Compound & Space group & Method & Shear modulus [GPa] & Young's modulus [GPa] \\
\hline
CaRuO₄ & Pbcn & DFT (r2SCAN) & 22 & 61 \\